AlCa3Na3As4 (P63mc); r²SCAN+rVV10; bulk modulus 42 GPa
VNbTi (P4/nmm); r2SCAN meta-GGA; permittivity at 633 nm (ε1) -5.9; permittivity at 633 nm (ε2) 23
PrNaSe2 (R-3m); HSE06 hybrid DFT (remark: 4f levels left out); theoretical least direct gap 3.26 eV
Fe4NbZr5 (P4/mmm); r2SCAN meta-GGA; mean Bader basin volume (Zr) 15.0 Å³; mean Bader basin volume (Nb) 23.3 Å³; mean Bader basin volume (Fe) 18.2 Å³